crystal	system	method	remark	core-level C 1s binding-energy shift (relative to C bonded to 3 H and Si in gaseous SiMe3(NHSiMe3)) [eV]
amorphous SiO2 with 4.1 OH groups/nm²	C atom (in a molecule with no bond to the surface; bonded to 3 H and Si; one of 6 alike) of intact adsorbed SiMe3(NHSiMe3), coverage 0.69 per nm²	PBEsol ΔSCF on r2SCAN+rVV10 geometries	not checked against measurements; one small patch, and a learned potential made the glass; the surface is metastable, as it has a lower form	-0.32